[r2SCAN+U] cesium potassium molybdenum fluoride Cs2KMoF6 (Fm-3m, No. 225), (1 1 0)-oriented surface, top layer 2 F, then Cs2KMoF2: surface formation energy = 0.38 J/m^2
[r2SCAN with HSE06 band edges] hexagonal strontium aluminate (P63, No. 173), substitutional silicon impurity at the aluminum site (Si(Al)), growth environment most conducive to this defect, lattice site 6c (0.02, 0.34, 0.7): ΔEf(q = +1) with the Fermi energy at the VBM = -3.73 eV, ΔEf(q = -1) with the Fermi energy at the VBM = 7.48 eV